Calculated properties

CuMg11La in C2/m, No. 12 by r2SCAN meta-GGA → magnitude of the Cu quadrupole coupling constant 7.59 MHz, highest Cu NQR frequency 3.82 MHz